compound  system  method  remark  isotropic ¹¹⁵In hyperfine coupling [MHz]  principal ¹¹⁵In hyperfine value (smallest in size) [MHz]  principal ¹¹⁵In hyperfine value (middle in size) [MHz]  principal ¹¹⁵In hyperfine value (largest in size) [MHz]
amorphous-phase InGaZnO4  In atom (neighbours O at 2.13, 2.13, 2.18, 2.21 and 2.21 Å; H at 2.44 Å; nearest metal Zn at 3.13 Å; 1.96 Å from the defect) at an O vacancy holding one H (charge 0; as H on metal; the missing O was bonded to 3 In and 1 Ga; nearest metals Ga at 1.7 Å, In at 2.0 Å, In at 2.3 Å, In at 2.5 Å and Ga at 3.4 Å)  r²SCAN  not checked against measurements; a learned potential made the glass; this method's Ga and In couplings were 30 to 70% too small in two measured radicals; the isotropic part lacks core polarization; this form is never the stable one in HSE06  293  287  288  304